## aluminum nitride (P63mc, #186), ordered substitutional alloy with Mg occupying 1/8 of the Al sites, wurtzite structure, neutral Al7MgN8 cell of symmetry P3m1, in tension along [0001], other stresses relaxed
r2SCAN results
length of the most stretched Al–N bond at 0% tensile strain: 1.915 angstrom
length of the most stretched Al–N bond at 1% tensile strain: 1.926 angstrom
length of the most stretched Al–N bond at 2.5% tensile strain: 1.944 angstrom
length of the most stretched Al–N bond at 5% tensile strain: 1.980 angstrom
length of the most stretched Al–N bond at 7.5% tensile strain: 2.028 angstrom
length of the most stretched Al–N bond at 10% tensile strain: 2.091 angstrom